First-principles data

cubic Li2O in Fm-3m, rhenium on the lithium site (Re_Li), 2.5% Re by PBEsol -> net magnetic moment of the simulation cell (spin only) 4 Bohr magnetons, highest spin magnetic moment among all atomic sites 1.723 Bohr magnetons
monoclinic Mg4Pt5Sn6 in Cm, neutral magnesium-on-platinum antisite defect (Mg_Pt) (site 4 of 5), 45-atom cell by HSE06 -> DOS within ~0.4 eV of E_F 0.324 states/eV per atom
CrFe2AlB4 in Pmmm by HSE12s -> DOS within ~0.4 eV of E_F 0.277 states/eV per atom, spin polarisation of the electronic states near the Fermi level -32.02 %, highest spin magnetic moment among all atomic sites 2.565 Bohr magnetons
In4Sb4Se3S in Cm by rev-vdW-DF2 -> calculated bandgap energy 0.76 eV
hexagonal YPt2Ge in P63/mmc by r2SCAN+SOC -> DOS within ~0.2 eV of E_F 0.398 states/eV per atom
cubic RhO2(110) surface in Pa-3, 6.8 Å film by r²SCAN -> DOS within ~0.2 eV of E_F 0.657 states/eV per atom
orthorhombic GdTi2Ir2 in Fmmm by SevenNet-0 (machine-learned potential) (remark: doubtful: it relaxed to a cell whose proportions differ from the given one's by over 8%) -> cell volume per atom 19.3 Å³ per atom
tetragonal Pd4NiIn5(110) surface in P4/mmm, 9.0 Å film by PBEsol -> DOS within ~0.2 eV of E_F 0.404 states/eV per atom
tetragonal YZr2Ni9 in P4/mmm by r²SCAN (remark: doubtful) -> DOS within ~0.4 eV of E_F 0.501 states/eV per atom
Sr2ScRuO6 in R-3, F substituting for O, 1 in 18 by SevenNet-0 (machine-learned potential) (remark: not the ground state) -> substitution energy E_sub -1.31 eV
tetragonal La4Ge2As in I-42d, antimony on the arsenic site (Sb_As), 1 in 4 by HSE06 -> substitution energy E_sub 0.52 eV
Cu2InGaSe4 in I-42m, Ge substituting for Ga, 1 in 4 by HSE06 -> calculated maximum gap around the Fermi energy 0.352 eV, calculated highest occupied to lowest unoccupied eigenvalue gap 0.000 eV
tetragonal LaYPd2 in P4/mmm, silver on the palladium site (Ag_Pd), 1 in 16 by r2SCAN+rVV10 -> DOS within ~0.4 eV of E_F 0.744 states/eV per atom
trigonal Na2CdSTe in P3m1, aluminum on the cadmium site (Al_Cd), 1 in 9 by PBEsol+D3(BJ) -> calculated maximum gap around the Fermi energy 1.319 eV, calculated highest occupied to lowest unoccupied eigenvalue gap 0.000 eV
La5RuTe4, (001) film, about 10 Å thick (on the ordered crystal's own axes) by PBEsol -> lattice parameter a 9.928 angstrom, mean nearest-neighbour distance 2.943 angstrom, vertical height h between the lowest and highest atoms 6.613 angstrom
monoclinic In3GaNAs3(010) surface in Cm, 8.1 Å film by HSE12s -> electron affinity 4.21 eV
orthorhombic TaNb2Mo3 in Pmma, neutral niobium-on-tantalum antisite defect (Nb_Ta), 24-atom cell, from the pure elements by r²SCAN -> E_f 0.04 eV
tetragonal MgCo4Ge6(100) surface in I-42m, 9.1 Å film by PBEsol -> surface formation energy 1.96 J m-2
trigonal BaLaPd2Sb2(11-20) surface in P-3m1, 9.1 Å film by r2SCAN+SOC (remark: doubtful) -> DOS within ~0.2 eV of E_F 0.576 states/eV per atom
orthorhombic RaHfS3 in Amm2, neutral fluorine interstitial (F_i), 30-atom cell by PBEsol -> largest displacement of a host atom 0.879 angstrom
rhombohedral Cd4HgZnTe6 in R3, neutral tellurium self-interstitial (Te_i), 24-atom cell by PBEsol -> calculated highest occupied to lowest unoccupied eigenvalue gap 0.193 eV
monoclinic VSn3SSe7 in Cm, atomically thin sheet, 2 layers by rVV10 -> DOS within ~0.2 eV of E_F 0.288 states/eV per atom, spin polarisation of the electronic states near the Fermi level 40.41 %, highest spin magnetic moment among all atomic sites 0.736 Bohr magnetons
orthorhombic HfZrCuSi4 in Cmcm by PBEsol -> bulk modulus 142 GPa
cubic Ti6Al2O in Fm-3m, neutral aluminum vacancy (V_Al), 36-atom cell, from the pure elements by SCAN+rVV10 (remark: doubtful: it includes the strain energy of another functional's geometry) -> E_f 4.17 eV